| formula | symmetry | system | method | N(E) within ~0.4 eV of EF [states/eV per atom] |
|---|---|---|---|---|
| tetragonal BiLaCa | I4/mmm | periodic 1/1 multilayer | PBEsol | 0.796 |
| AgCu2In | P4/mmm | - | PBE | 0.287 |